Simulation summary

Within DFT (r2SCAN), Ti₄V₃ (P2₁/m) is found to have an elongation of the Wulff shape of 1.03, a particle flatness (Wulff model) of 1.02, a fractional area of the dominant set of symmetry-equivalent faces on the Wulff polyhedron of 19.8 %, an area-weighted mean surface energy from the Wulff construction of 2.10 J/m², a formation energy of a 5 nm nanoparticle of 0.264 eV atom⁻¹ and a particle sphericity from the Wulff construction of 0.96.